Calculated properties

Compound & System & Method & Remark & Initial-state ΔBE(Zn 1s) vs. the Zn mean in the defect-free film [eV] & Zn 1s binding energy shift in the initial-state approximation, relative to the same atom without the defect [eV] \\
\hline
gallium zinc oxide (amorphous, 5 Ga per 1 Zn) & Zn atom (bonded to 5 O; 3.56 Å from the defect) at an O vacancy holding one H (charge +1; as H on metal; the missing O was bonded to 3 Ga; nearest metals Ga at 1.9 Å, Ga at 2.0 Å, Ga at 2.3 Å, Ga at 3.4 Å and Ga at 3.4 Å) & r2SCAN & not checked against measurements; a learned potential made the glass; without the cell's charged background, about 0.2 eV higher per unit of positive charge; with the core hole its sign may differ & -0.20 & 0.06 \\
gallium zinc oxide (amorphous, 1 Ga per 1 Zn) & Zn atom (bonded to 4 O and 1 H; to 4 O without the defect; 2.21 Å from the defect) at an O vacancy holding one H (charge +1; as H on metal; the missing O was bonded to 2 Ga and 1 Zn; nearest metals Ga at 1.8 Å, Ga at 1.9 Å, Zn at 2.6 Å, Zn at 2.9 Å and Ga at 3.3 Å) & r2SCAN & not checked against measurements; a learned potential made the glass; without the cell's charged background, about 0.2 eV higher per unit of positive charge; with the core hole its sign may differ & 0.48 & 0.06 \\
amorphous indium gallium zinc oxide with an atomic ratio of In:Ga:Zn = 1:3:2 & Zn atom (bonded to 4 O; 3.36 Å from the defect) at interstitial H (charge -1; as a hydroxyl; nearest metals Zn at 2.4 Å, Ga at 2.4 Å, In at 2.7 Å, Zn at 2.8 Å and Zn at 2.8 Å) & r2SCAN & not checked against measurements; a learned potential made the glass; metals trap two of the electrons, and in HSE06 such forms are almost never as stable as charge +1; without the cell's charged background, about 0.2 eV higher per unit of positive charge; with the core hole its sign may differ & -0.15 & -0.15 \\
indium zinc oxide (amorphous, 5 In per 1 Zn) & Zn atom (bonded to 4 O; 2.97 Å from the defect) at an O vacancy holding two H (charge +2; as one H on metal and a hydroxyl; the missing O was bonded to 3 In; nearest metals In at 2.0 Å, In at 2.3 Å, In at 2.7 Å, Zn at 2.8 Å and In at 3.5 Å) & r2SCAN & not checked against measurements; a learned potential made the glass; without the cell's charged background, about 0.2 eV higher per unit of positive charge; with the core hole its sign may differ & -0.03 & 0.14 \\
amorphous Ga-Zn oxide (Ga:Zn = 1:2) & Zn atom (bonded to 4 O; to 5 O without the defect; 4.00 Å from the defect) at an O vacancy (charge 0; the missing O was bonded to 4 Zn; nearest metals Zn at 1.5 Å, Zn at 1.6 Å, Zn at 1.9 Å, Zn at 2.2 Å and Zn at 3.1 Å) & r2SCAN & not checked against measurements; a learned potential made the glass; with the core hole its sign may differ & -0.05 & 0.04 \\
amorphous In-Zn oxide (In:Zn = 1:3) & Zn atom (bonded to 4 O; 3.37 Å from the defect) at an O vacancy holding one H (charge -1; as H on metal; the missing O was bonded to 2 In and 2 Zn; nearest metals Zn at 2.1 Å, In at 2.2 Å, In at 2.3 Å, Zn at 2.8 Å and Zn at 3.0 Å) & r2SCAN & not checked against measurements; a learned potential made the glass; it may ionize in a larger cell; metals trap two of the electrons, and in HSE06 such forms are almost never as stable as charge +1; without the cell's charged background, about 0.2 eV higher per unit of positive charge; with the core hole its sign may differ & -0.14 & 0.10 \\
amorphous indium gallium zinc oxide with an atomic ratio of In:Ga:Zn = 1:1:2 & Zn atom (bonded to 4 O; 3.51 Å from the defect) at an O vacancy (charge 0; the missing O was bonded to 1 Ga and 2 Zn; nearest metals Zn at 1.6 Å, Ga at 1.6 Å, Zn at 2.1 Å, Zn at 3.3 Å and Ga at 3.3 Å) & r2SCAN & not checked against measurements; a learned potential made the glass; includes a lasting rearrangement of the glass; with the core hole its sign may differ & -0.26 & -0.03 \\
gallium zinc oxide (amorphous, 1 Ga per 5 Zn) & Zn atom (bonded to 4 O; to 5 O without the defect; 2.40 Å from the defect) at an O vacancy holding one H (charge +1; as H on metal; the missing O was bonded to 5 Zn; nearest metals Zn at 2.1 Å, Zn at 2.1 Å, Zn at 2.4 Å, Zn at 2.4 Å and Zn at 2.8 Å) & r2SCAN & not checked against measurements; a learned potential made the glass; without the cell's charged background, about 0.2 eV higher per unit of positive charge; with the core hole its sign may differ & 0.28 & 0.55 \\